According to optB88-vdW, neutral V_{Sr} (4-fold site) in Bi₂ZnSr₆ (space group P31m, no. 157) (27-atom host supercell, chemical potentials taken from the elemental phases) has an energy of formation of 0.58 eV.
According to PET-OMat-S (machine-learned potential), CoIrGe₂ (space group P4/mmm, no. 123) has a lowest q = 0 optical phonon frequency ν_opt (minus sign if imaginary) of 51.93 cm^-1.